{"formula": "ZnTe (space group F-43m) doped with Cu to 1.1×10²¹ cm⁻³ (6.25% substitution of Zn)", "case": "neutral dopant in a periodic supercell, lattice parameters fixed at undoped r2SCAN+rVV10 values, -43m site symmetry", "xc": "r²SCAN", "remark": "not checked against measurements", "⟨d_NN⟩ around Cu [Å]": 2.563, "magnitude of the Cu off-centring from the lattice site [Å]": 0.00, "average first-nearest-neighbor (1NN) distance at the host site prior to substitution [Å]": 2.633}